First-principles data

According to r2SCAN meta-GGA, the Cr-Pd compound CrPd3 in #139 has a calculated band gap of 0.00 eV.
At the r2SCAN meta-GGA level, ZnInPO in #26 (-0.75% uniaxial strain along [100]) shows a calculated band gap of 0.00 eV.
According to HSE06 hybrid DFT, AlBN2 in #25 (at 8 GPa) has a calculated band gap of 3.70 eV.
According to DD-RSH-CAM, monoclinic AlNbO4 in #12 (+4.5% shear strain between [100] and [010]) has a calculated band gap of 6.78 eV.
According to SOGGA, the Li-Ag compound Li4Ag in #87 (on the lattice of Au4Ag) has a calculated band gap of 0.00 eV.
At the HSE06 hybrid DFT level, Na4Li4HfSnO8 in #2 shows a calculated band gap of 4.23 eV.
At the vdW-DF-cx level, Rb2BaCd2Se4 (rubidium barium cadmium selenide) in #12 shows a calculated band gap of 1.30 eV.
At the HISS level, ZrCoGe (zirconium cobalt germanide) in #62 (-2% uniaxial strain along [010]) shows a calculated band gap of 0.00 eV.